First-principles data

We ran LC-ωPBE on an N dangling bond (backed by two Si) near the interface of Si2N2O on Si(001) (4.7 Å into the amorphous Si2N2O from interface 2, total charge 0, reaction: N• + H2 → N-H + H) (remark: one path at one site in one model; the released atom ends up bonded, not free; not checked against measurements) and found that its energy of the final state relative to the neutral dangling bond alone and H2 in the gas is -0.32 eV.